First-principles data

When a Hf-for-vanadium substitution (Hf_V) in VZrGe [I4/mmm, #139] (on 1 of 10 sublattice sites) is calculated with HSE06 (remark: doubtful: it includes the strain energy of another functional's geometry), the substitution energy E_sub is 0.21 eV.

We ran PET-MAD-S 1.6+D3(BJ) (machine-learned potential) on an In-for-Ge substitution (In_Ge) in Mg2Ge2PAs3 [C2, #5] (on 1 of 8 sublattice sites) and found that its substitution energy E_sub is -0.10 eV.

When a Ni-for-Co substitution (Ni_Co) in In5CoSc [P4/mmm, #123] (on 1 of 4 sublattice sites) is calculated with PBEsol, the substitution energy E_sub is -0.26 eV.

When an Al-for-Zn substitution (Al_Zn) in RhZnMgO4 [Imma, #74] (on 1 of 4 sublattice sites) is calculated with PBEsol (remark: doubtful), the substitution energy E_sub is -4.10 eV.

We ran MACE-MPA-0 (machine-learned potential) on Cl substituting for Se in NbSn4S8Se2 [P-3m1] (1 in 6) (remark: doubtful: it includes the strain energy of another functional's geometry) and found that its substitution energy E_sub is -1.03 eV.

We ran PET-OMat-S (machine-learned potential) on an Al-for-Ga substitution (Al_Ga) in GaMgCa6 [C2/m, #12] (on 1 of 4 sublattice sites) and found that its substitution energy E_sub is 0.49 eV.

We ran PET-OMat-S (machine-learned potential) on a Se-for-I substitution (Se_I) (site 1 of 2) in YRb2CsI6 [R3, #146] (on 1 of 18 sublattice sites) and found that its substitution energy E_sub is 1.72 eV.

When an Al-for-Zn substitution (Al_Zn) in Nb2TiZnO8 [P2, #3] (on 1 of 4 sublattice sites) is calculated with HSE06 (remark: doubtful: it includes the strain energy of another functional's geometry), the substitution energy E_sub is -2.40 eV.

When Co substituting for Ta in Ta2N [P-31m] (1 in 18) is calculated with PBEsol, the substitution energy E_sub is 2.39 eV.

We ran PBEsol on an In-for-Si substitution (In_Si) (next to 4 Ge, 5 Si, 3 Ta and 2 Ti) in Ta2Ti2Ge3Si5 [C2, #5] (on 1 of 10 sublattice sites) and found that its substitution energy E_sub is 1.33 eV.

When a Sr-for-Ba substitution (Sr_Ba) in Cu2RhBa [R3m, #160] (on 1 of 8 sublattice sites) is calculated with PBEsol, the substitution energy E_sub is -0.02 eV.

We ran PET-OMAD-S (machine-learned potential) on Al substituting for Ge (site 4 of 8) in SnGe8C [Cm] (1 in 24) and found that its substitution energy E_sub is 0.38 eV.

We ran HSE06 on a Cu-for-Au substitution (Cu_Au) in Au4KFrP2 [I-4m2, #119] (on 1 of 16 sublattice sites) (remark: doubtful: it includes the strain energy of another functional's geometry) and found that its substitution energy E_sub is 0.25 eV.

When a Zn-for-Ga substitution (Zn_Ga) in Ga2Cu3Ca2 [C2/m, #12] (on 1 of 8 sublattice sites) is calculated with PBEsol, the substitution energy E_sub is 0.46 eV.

We ran r2SCAN+SOC on a C-for-N substitution (C_N) in Ga2V3N [P4132, #213] (on 1 of 4 sublattice sites) and found that its substitution energy E_sub is 1.20 eV.

When a F-for-N substitution (F_N) in WZrN [P4/nmm, #129] (on 1 of 8 sublattice sites) is calculated with PET-MAD-S 1.6 (machine-learned potential), the substitution energy E_sub is 0.29 eV.